Simulation summary

ZrTiN₂ in R3̄m / r²SCAN (remark: without LO-TO splitting) / highest optical phonon frequency at Γ: 537 1/cm
olivine Mg₂SiO₄, negative charge carriers (e⁻) / r2SCAN + spin-orbit coupling / (S²σ/τ)_max at T = 300 K: 2.7 ×10¹⁰ W/(m K² s) / (S²σ/τ)_max at T = 600 K: 7.6 ×10¹⁰ W/(m K² s) / (S²σ/τ)_max at T = 900 K: 14 ×10¹⁰ W/(m K² s)